We ran r2SCAN+rVV10 on AlSb (F-43m) (temperature: 600) and found that its c-axis phonon thermal conductivity κph at T = 600 K (Boltzmann transport equation, r²SCAN meta-GGA) is 22.90 W/m·K.
We ran r²SCAN on AcVO4 (No. 14) (temperature: 600) and found that its c-axis phonon thermal conductivity κph at T = 600 K (Boltzmann transport equation, r²SCAN meta-GGA) is 1.65 W/m·K.
We ran r²SCAN on Cs8Ta6O19 (I4/m) (temperature: 600) and found that its c-axis phonon thermal conductivity κph at T = 600 K (Boltzmann transport equation, r²SCAN meta-GGA) is 0.43 W/m·K.